crystal & space group & system & theory & remark & result & expt. \\
\hline
BaAu₂S₂ & I4₁/amd & - & r2SCAN+rVV10 and r2SCAN & - & wavenumber of the most intense Raman band 347 cm⁻¹; percent of the area under the Raman spectrum due to the strongest band 68; differential Raman cross section per unit volume of the strongest line 350 ×10⁻⁹ per cm per sr; Raman scattering efficiency integrated over the whole spectrum 510 ×10⁻⁹ per cm per sr; average electronic permittivity ε_el 5.95 & - \\
fredrikssonite (Mg₂MnO₂(BO₃)) & - & - & HSE06 & - & optical permittivity ε_opt 3.45; refractive index 1.86; optical birefringence 0.192; normal-incidence reflectance below the band gap 0.090; α_e 9.16 Å³ per formula unit & refractive index 1.82 (fredrikssonite, at 589 nm, least principal value) \\
Sb₂Se₃ & R3̄c & negative charge carriers (e⁻) & HSE06+SOC & - & absolute Seebeck coefficient S(T = 300 K) at doping level N = 1e+18 cm⁻³ -490 μV/K; absolute Seebeck coefficient S(T = 300 K) at doping level N = 1e+19 cm⁻³ -298 μV/K; absolute Seebeck coefficient S(T = 300 K) at doping level N = 1e+20 cm⁻³ -139 μV/K; absolute Seebeck coefficient S(T = 300 K) at doping level N = 1e+21 cm⁻³ -42 μV/K & - \\
CaLaON & P4/mmm & - & HSE06+SOC & - & 600 K thermoelectric power (TEP) without doping -223 μV/K; 900 K thermoelectric power (TEP) without doping -168 μV/K & - \\
BaLa₂Sc₂O₇ & P4₂/mnm & - & r²SCAN & - & vibrational frequency with the highest IR intensity 319 cm⁻¹; infrared intensity I_IR of the strongest IR-active phonon 2133 km/mol; total intensity of the IR-active modes 12674 km/mol; ω_LO,max 695 cm⁻¹ & - \\
CaWO₄ & I4₁/a & - & HSE06 & - & optical permittivity ε_opt 3.45; refractive index 1.86; optical birefringence 0.011; normal-incidence reflectance below the band gap 0.090; α_e 8.37 Å³ per formula unit & electronic permittivity 3.75 (scheelite, along c), refractive index 1.92 (scheelite, at 589 nm, mean index), size of the birefringence 0.016 (scheelite, single crystal, at 589 nm) \\
Rb₆Au₂I₃Br & C2/m & - & r²SCAN & - & average electronic permittivity ε_el 3.00; ⟨ε_static⟩ 4.9; mean energy ⟨ħω⟩ of the polar phonon modes 13 meV; mean phonon energy 8 meV & - \\
Ba₃AlS₄Cl & Pnma & for T = 300 K & r2SCAN+rVV10 & - & κ_L 0.85 W/mK; lattice contribution to thermal conductivity in the isotopically pure limit 0.86 W/mK; κ_lat (grain size 100 nm) 0.70 W/mK; lattice thermal diffusivity 0.61 mm²/s; constant-volume heat capacity 1.39 MJ/(m³ K); anharmonic phonon linewidth as a percentage of phonon frequency (weighted by heat capacity) 3.7 & - \\
CaSnF₆ & Fm3̄m & holes & HSE06+SOC & The holes are so heavy that they may hop rather than move in bands, which the calculation assumes & absolute Seebeck coefficient S(T = 300 K) at doping level N = 1e+18 cm⁻³ 830 μV/K; absolute Seebeck coefficient S(T = 300 K) at doping level N = 1e+19 cm⁻³ 632 μV/K; absolute Seebeck coefficient S(T = 300 K) at doping level N = 1e+20 cm⁻³ 433 μV/K; absolute Seebeck coefficient S(T = 300 K) at doping level N = 1e+21 cm⁻³ 234 μV/K & - \\
Ca3Ni3Si2 & Pnma & - & GGA-PBEsol & - & EPC constant λ 0.27; percentage of the electron-phonon coupling constant λ from the three lowest branches 5 %; superconducting T_c 0.00 K; superconducting Tc from anisotropic theory 0.00 K; electronic heat capacity coefficient renormalised by electron-phonon coupling 15 mJ/(K² mol of formula units); electronic density of states N(E_F) for both spin directions 0.63 per eV per atom & - \\
Gd₃FeAlS₇ & P6₃ & - & r²SCAN & - & constant-volume specific heat capacity at 298 K 0.349 J g⁻¹ K⁻¹ & - \\
Pd5SnP & P4/mmm & - & r²SCAN & - & relative increase in electrical resistivity with temperature at room temperature 0.36 % per K; ρ(77 K) 3.7 μΩ·cm; ρ_wire (8 nm, 300 K, best of three axes) 36 μΩ·cm; current-weighted carrier mean free path ℓ (300 K) 8.5 nm; τ_Drude (300 K) 11 fs; Wiedemann–Franz estimate of κ_e at room temperature 36 W/mK & - \\
Ag₂SnGeS₄ & Pmn2₁ & - & r²SCAN & - & vibrational Helmholtz free energy at 50 K 30 meV atom⁻¹; vibrational Helmholtz free energy at 100 K 24 meV atom⁻¹; vibrational Helmholtz free energy at 200 K 0.0 meV atom⁻¹; vibrational Helmholtz free energy at 298 K -35 meV atom⁻¹; vibrational Helmholtz free energy at 600 K -183 meV atom⁻¹; vibrational Helmholtz free energy at 1000 K -438 meV atom⁻¹ & - \\
CsBeAsO4 & Pna21 & - & r²SCAN & - & vibrational Helmholtz free energy at 50 K 76 meV atom⁻¹; vibrational Helmholtz free energy at 100 K 74 meV atom⁻¹; vibrational Helmholtz free energy at 200 K 61 meV atom⁻¹; vibrational Helmholtz free energy at 298 K 42 meV atom⁻¹; vibrational Helmholtz free energy at 600 K -49 meV atom⁻¹; vibrational Helmholtz free energy at 1000 K -225 meV atom⁻¹ & - \\
KMnBi & P4/nmm & for T = 300 K & r2SCAN+rVV10 & - & ω at 50% κ_ph accumulation (100 nm grains) 38 cm⁻¹; ω at 90% κ_ph accumulation (100 nm grains) 102 cm⁻¹ & - \\
Bi2Te2S & R3m & at 300 K & r2SCAN+rVV10 & - & κ_L 1.2 W/mK; lattice contribution to thermal conductivity in the isotopically pure limit 1.2 W/mK; κ_lat (grain size 100 nm) 0.92 W/mK; lattice thermal diffusivity 0.97 mm²/s; constant-volume heat capacity 1.28 MJ/(m³ K); anharmonic phonon linewidth as a percentage of phonon frequency (weighted by heat capacity) 4.1 & - \\